Computed values

PBE run on Zr5CuPb3 in P63/mcm, -1% biaxial strain in the (0001) plane finished: lattice strain perpendicular to the (0001) planes = 0.555 %
PBE run on ordered W0.5Mo0.5N in P3m1, -2.4% (0001) biaxial strain finished: lattice strain perpendicular to the (0001) planes = 1.365 %
PBE run on B2 N1 P1 in R3m, -1% (0001) biaxial strain finished: lattice strain perpendicular to the (0001) planes = 0.242 %
PBEsol run on AgAu3O2 in R-3m, +1.5% biaxial strain in the (0001) plane finished: lattice strain perpendicular to the (0001) planes = -2.329 %
PBE run on CaTiCo10 in P6/mmm, -3% biaxial strain in the (0001) plane (remark: doubtful) finished: lattice strain perpendicular to the (0001) planes = 1.996 %
LDA run on Al1 O3 Sc1 in R3c, -0.8% (0001) biaxial strain finished: lattice strain perpendicular to the (0001) planes = 0.674 %
PBEsol run on Au1 Pt1 in P-6m2, +1.5% (0001) biaxial strain finished: lattice strain perpendicular to the (0001) planes = -1.497 %
PBE run on ordered Mg0.5Zn0.5O in R-3m, -2.4% (0001) biaxial strain finished: lattice strain perpendicular to the (0001) planes = 1.393 %
r2SCAN run on Nb3 O9 Pb2 Sn1 in P-3m1, -1.6% (0001) biaxial strain finished: lattice strain perpendicular to the (0001) planes = 2.764 %
PBEsol run on Ga2 Lu3 Mn3 Si1 in P-6, -1% (0001) biaxial strain finished: lattice strain perpendicular to the (0001) planes = 1.184 %
rev-vdW-DF2 run on Mo2 Se1 Te7 W2 in P3m1, -1% (0001) biaxial strain finished: lattice strain perpendicular to the (0001) planes = 0.485 %
PBE run on C1 S1 Sc2 in P3m1, -2.25% (0001) biaxial strain finished: lattice strain perpendicular to the (0001) planes = 2.252 %
r2SCAN run on Mo2 N6 Ta1 W3 in P3m1, +0.8% (0001) biaxial strain finished: lattice strain perpendicular to the (0001) planes = -0.548 %
rev-vdW-DF2 run on Cl1 N1 Pb1 Zn1 in P3m1, -3% (0001) biaxial strain finished: lattice strain perpendicular to the (0001) planes = 1.253 %
LDA run on C1 W1 in P63mc, +1.2% (0001) biaxial strain finished: lattice strain perpendicular to the (0001) planes = -0.896 %
PBE run on 4H-SiC, -1% (0001) biaxial strain finished: lattice strain perpendicular to the (0001) planes = 0.193 %